| Compound | Symmetry | Case | Theory | Remark | Result |
|---|---|---|---|---|---|
| Rb2KIrCl6 | I4/m | - | r2SCAN | doubtful: the cell is unstable against strain in DFT | C11 32.57 GPa; C12 20.87 GPa; C13 12.58 GPa; C33 46.49 GPa; C44 -5.10 GPa |
| monoclinic Fr₂Ga₂Sb₂O | C2/m | - | r2SCAN | - | ΔE_f -0.83 eV/atom |
| beta1-Cu₃Al | - | +1% (111) biaxial strain | PBEsol | without LO-TO splitting | ω_max(Γ) 301 cm⁻¹ |
| tetragonal ScPd₂Si₂ | I4/mmm | - | HSE06 | - | average DOS within approximately ±0.2 eV of the Fermi level 0.426 states/eV per atom |
| rhombohedral CoNi₂Ag | R-3m | - | PET-OMat-S (machine-learned potential) | - | isotropic shear modulus μ (Hill approximation) 61.97 GPa; VRH Young's modulus 164.5 GPa; C11 278.8 GPa; C12 126.0 GPa; C13 88.89 GPa; C33 267.7 GPa |
| chalcopyrite MgSiN₂ | - | - | PET-MAD-S 1.6 (machine-learned potential) | - | ΔE_f -1.36 eV/atom |
| rhombohedral Pt₃In₂S₂ | R-3m | lattice parameters set to Rh₃In₂S₂ values | r²SCAN+D3(BJ) | - | average DOS within approximately ±0.2 eV of the Fermi level 0.405 states/eV per atom |
| tetragonal HfTaIn₄ | P4/mmm | -1% (001) biaxial strain | HISS+SOC | - | average DOS within approximately ±0.2 eV of the Fermi level 0.338 states/eV per atom; E_strained − E_unstrained 2.868 meV per atom; average in-plane stress (tensile positive) -2.175 GPa |
| rhombohedral ordered Mg₀.₅Zn₀.₅Se₀.₅Te₀.₅ | R3m | +1.6% (0001) biaxial strain | SevenNet-l3i5 (machine-learned potential) | - | atomic volume 29.0 Å^3/atom |
| tetragonal ordered HgSn₀.₅Si₀.₅As₂ | I-4 | - | r2SCAN | - | ΔE_f -0.05 eV/atom |
| monoclinic LaAlSe₂ | P2₁ | - | PBE0 | - | theoretical lowest direct bandgap 1.954 eV; isotropic shear modulus μ (Hill approximation) 38.24 GPa; VRH Young's modulus 93.49 GPa; Poisson's ratio from the Hill-averaged bulk and shear moduli 0.223; polycrystalline P-wave velocity 4.450 km/s; polycrystalline shear wave velocity 2.658 km/s |
| tetragonal YPdZnSi₂ | I-4m2 | - | r²SCAN+SOC | - | ΔE_f -0.79 eV/atom |